With BLYP, we obtain for Ba6Zn6Ge3Sn2Si (P-62m, #189) (remark: doubtful: it includes the strain energy of another functional's geometry) a ΔE_mix vs. P-6m2 Ba2Zn2GeSn and P-6m2 Ba2Zn2GeSi of -3.833 meV atom⁻¹.